According to r2SCAN with HSE06 band edges, interstitial Mo in Pb2ZrTiO6 (R3m) (remark: further charges may be stable) has a (5+/6+) level relative to the valence band maximum of 1.72 eV, a (5+/6+) level's depth below the conduction band minimum of 2.16 eV, a (4+/5+) level relative to the valence band maximum of 1.73 eV, a (4+/5+) level's depth below the conduction band minimum of 2.16 eV, a (0/+) level relative to the valence band maximum of 3.06 eV and a (0/+) level's depth below the conduction band minimum of 0.82 eV. According to r2SCAN+rVV10, the (130) facet of rubidium manganese telluride Rb₂MnTe₂ (Ibam) (terminated by Rb over half a layer of Te and RbTe) has an energy of the lowest unoccupied surface state below the CBM of 0.12 eV and an isotropic surface stress f (tensile positive) of 0.1 N/m.